PET-OMAD-S (machine-learned potential) gives Sc₂InAl₃N₆ in P-3m1, No. 164 an elastic constant C44 of 123.2 GPa, a Poisson's ratio from the Hill-averaged bulk and shear moduli of 0.232, a polycrystalline longitudinal elastic wave velocity v_l of 8.878 km s⁻¹, a transverse elastic wave velocity in the polycrystal of 5.247 km s⁻¹ and a Debye temperature from elastic constants of 804.7 K.
PET-OMAD-S (machine-learned potential) gives Al3B3P4As2 in P3m1 an elastic constant C44 of 48.82 GPa, a Poisson's ratio from the Hill-averaged bulk and shear moduli of 0.266, an empirical-model Hv of 8.306 GPa, a polycrystalline longitudinal elastic wave velocity v_l of 7.290 km s⁻¹, a transverse elastic wave velocity in the polycrystal of 4.114 km s⁻¹ and a Debye temperature from elastic constants of 535.4 K.
MACE-MPA-0 (machine-learned potential) gives Zr₂Ti₂PbSn in I4mm, No. 107 an elastic constant C44 of 55.42 GPa and a Poisson's ratio from the Hill-averaged bulk and shear moduli of 0.301.
MACE-MPA-0 (machine-learned potential) predicts that La3As2P in P-3m1 has an elastic constant C44 of 52.70 GPa, a Poisson's ratio from the Hill-averaged bulk and shear moduli of 0.222, a polycrystalline longitudinal elastic wave velocity v_l of 4.630 km s⁻¹, a transverse elastic wave velocity in the polycrystal of 2.768 km s⁻¹ and a Debye temperature from elastic constants of 296.6 K.
PET-OMat-S (machine-learned potential) predicts that Y₄AuZn₂Al in R-3m, No. 166 has an elastic constant C44 of 27.21 GPa, a Poisson's ratio from the Hill-averaged bulk and shear moduli of 0.296, a polycrystalline longitudinal elastic wave velocity v_l of 4.050 km s⁻¹, a transverse elastic wave velocity in the polycrystal of 2.179 km s⁻¹ and a Debye temperature from elastic constants of 254.0 K.
SG4 gives InAlPSb in P-4m2, No. 115 an elastic constant C44 of 35.35 GPa, a Poisson's ratio from the Hill-averaged bulk and shear moduli of 0.303, an empirical-model Hv of 4.158 GPa, a polycrystalline longitudinal elastic wave velocity v_l of 4.623 km s⁻¹, a transverse elastic wave velocity in the polycrystal of 2.458 km s⁻¹ and a Debye temperature from elastic constants of 273.2 K.
PET-MAD-S 1.6 (machine-learned potential) gives V₂Ru₃Zn in P4/mmm, No. 123 an elastic constant C44 of 77.93 GPa, a Poisson's ratio from the Hill-averaged bulk and shear moduli of 0.300, a polycrystalline longitudinal elastic wave velocity v_l of 5.664 km s⁻¹, a transverse elastic wave velocity in the polycrystal of 3.027 km s⁻¹ and a Debye temperature from elastic constants of 423.1 K.
PET-MAD-S 1.6+D3(BJ) (machine-learned potential) gives BTeF in P3m1, No. 156 an elastic constant C44 of 8.83 GPa and a Poisson's ratio from the Hill-averaged bulk and shear moduli of 0.211.
Stillinger-Weber (force field) predicts that Cd₅S₄Se in I-4, No. 82 has an elastic constant C44 of 44.16 GPa, a Poisson's ratio from the Hill-averaged bulk and shear moduli of 0.229, a polycrystalline longitudinal elastic wave velocity v_l of 4.714 km s⁻¹, a transverse elastic wave velocity in the polycrystal of 2.793 km s⁻¹ and a Debye temperature from elastic constants of 313.4 K.
PET-OMat-S (machine-learned potential) gives La₂ZnPdO₆ in R-3, No. 148 an elastic constant C44 of 49.84 GPa, a Poisson's ratio from the Hill-averaged bulk and shear moduli of 0.344, a polycrystalline longitudinal elastic wave velocity v_l of 5.456 km s⁻¹, a transverse elastic wave velocity in the polycrystal of 2.661 km s⁻¹ and a Debye temperature from elastic constants of 381.4 K.
MACE-MPA-0+D3(BJ) (machine-learned potential) gives In₂Al₅As₆Sb in R3m, No. 160 an elastic constant C44 of 22.35 GPa, a Poisson's ratio from the Hill-averaged bulk and shear moduli of 0.338, an empirical-model Hv of 3.969 GPa, a polycrystalline longitudinal elastic wave velocity v_l of 4.904 km s⁻¹, a transverse elastic wave velocity in the polycrystal of 2.426 km s⁻¹ and a Debye temperature from elastic constants of 277.8 K.
PET-OMat-S (machine-learned potential) predicts that CaLa₂Ir in R3m, No. 160 has an elastic constant C44 of 8.78 GPa, a Poisson's ratio from the Hill-averaged bulk and shear moduli of 0.309, a polycrystalline longitudinal elastic wave velocity v_l of 2.570 km s⁻¹, a transverse elastic wave velocity in the polycrystal of 1.351 km s⁻¹ and a Debye temperature from elastic constants of 134.4 K.
PET-OMAD-S (machine-learned potential) gives Na4CaSb2 in R-3m an elastic constant C44 of 13.33 GPa, a Poisson's ratio from the Hill-averaged bulk and shear moduli of 0.248, a polycrystalline longitudinal elastic wave velocity v_l of 3.676 km s⁻¹, a transverse elastic wave velocity in the polycrystal of 2.128 km s⁻¹ and a Debye temperature from elastic constants of 231.7 K.
MACE-MPA-0 (machine-learned potential) gives AcCuTeO₆ in P312, No. 149 an elastic constant C44 of 46.09 GPa, a Poisson's ratio from the Hill-averaged bulk and shear moduli of 0.340, a polycrystalline longitudinal elastic wave velocity v_l of 4.978 km s⁻¹, a transverse elastic wave velocity in the polycrystal of 2.451 km s⁻¹ and a Debye temperature from elastic constants of 337.8 K.
PBEsol gives MgScYAl in F-43m, No. 216 an elastic constant C44 of 68.02 GPa, a Poisson's ratio from the Hill-averaged bulk and shear moduli of 0.237, a polycrystalline longitudinal elastic wave velocity v_l of 5.772 km s⁻¹, a transverse elastic wave velocity in the polycrystal of 3.390 km s⁻¹ and a Debye temperature from elastic constants of 398.1 K.
PBEsol predicts that RbOsF₆ in R-3, No. 148 has an elastic constant C44 of 4.99 GPa, a maximum local spin moment of 1.588 Bohr magnetons, a Poisson's ratio from the Hill-averaged bulk and shear moduli of 0.249, a polycrystalline longitudinal elastic wave velocity v_l of 2.063 km s⁻¹, a transverse elastic wave velocity in the polycrystal of 1.193 km s⁻¹ and a Debye temperature from elastic constants of 154.6 K.
PET-OMat-S+D3(BJ) (machine-learned potential) predicts that Y₂SH₄ in R-3m, No. 166 has an elastic constant C44 of 53.11 GPa, a Poisson's ratio from the Hill-averaged bulk and shear moduli of 0.242, a polycrystalline longitudinal elastic wave velocity v_l of 6.102 km s⁻¹, a transverse elastic wave velocity in the polycrystal of 3.561 km s⁻¹ and a Debye temperature from elastic constants of 520.6 K.
PBEsol gives NiGaSn in F-43m an elastic constant C44 of 42.98 GPa, a Drude ħω_p (rms average over x, y and z) of 7.190 eV, an orientation-averaged ρλ product of 9.844 10⁻¹⁶ Ω m², a Poisson's ratio from the Hill-averaged bulk and shear moduli of 0.319, a polycrystalline longitudinal elastic wave velocity v_l of 4.494 km s⁻¹ and a transverse elastic wave velocity in the polycrystal of 2.317 km s⁻¹.
SevenNet-l3i5 (machine-learned potential) predicts that La₂Ni₃Si in P-6m2, No. 187 has an elastic constant C44 of 16.83 GPa, a Poisson's ratio from the Hill-averaged bulk and shear moduli of 0.406, a polycrystalline longitudinal elastic wave velocity v_l of 4.105 km s⁻¹, a transverse elastic wave velocity in the polycrystal of 1.631 km s⁻¹ and a Debye temperature from elastic constants of 204.1 K.
PET-MAD-S 1.6 (machine-learned potential) gives NbPt₃ in P4/mmm, No. 123 an elastic constant C44 of 90.53 GPa, a Poisson's ratio from the Hill-averaged bulk and shear moduli of 0.306, a polycrystalline longitudinal elastic wave velocity v_l of 4.180 km s⁻¹, a transverse elastic wave velocity in the polycrystal of 2.208 km s⁻¹ and a Debye temperature from elastic constants of 292.4 K.
PET-OMAD-S (machine-learned potential) predicts that Ir₂TiAl₄ in R-3m, No. 166 has an elastic constant C44 of 47.70 GPa, a Poisson's ratio from the Hill-averaged bulk and shear moduli of 0.348, a polycrystalline longitudinal elastic wave velocity v_l of 5.283 km s⁻¹, a transverse elastic wave velocity in the polycrystal of 2.551 km s⁻¹ and a Debye temperature from elastic constants of 344.2 K.
PET-OMat-S (machine-learned potential) gives WRuAl₂ in P4/mmm, No. 123 an elastic constant C44 of 96.99 GPa, a Poisson's ratio from the Hill-averaged bulk and shear moduli of 0.388, a polycrystalline longitudinal elastic wave velocity v_l of 5.048 km s⁻¹, a transverse elastic wave velocity in the polycrystal of 2.158 km s⁻¹ and a Debye temperature from elastic constants of 296.2 K.
PET-OMat-S (machine-learned potential) predicts that Ru₂PtAl₃ in P4/mmm, No. 123 has an elastic constant C44 of 99.17 GPa, a Poisson's ratio from the Hill-averaged bulk and shear moduli of 0.291, a polycrystalline longitudinal elastic wave velocity v_l of 5.748 km s⁻¹, a transverse elastic wave velocity in the polycrystal of 3.120 km s⁻¹ and a Debye temperature from elastic constants of 431.6 K.
PET-OMAD-S (machine-learned potential) predicts that Al5AsSb4 in I-4m2 has an elastic constant C44 of 38.45 GPa, a Poisson's ratio from the Hill-averaged bulk and shear moduli of 0.269, an empirical-model Hv of 4.470 GPa, a polycrystalline longitudinal elastic wave velocity v_l of 4.743 km s⁻¹, a transverse elastic wave velocity in the polycrystal of 2.667 km s⁻¹ and a Debye temperature from elastic constants of 291.6 K.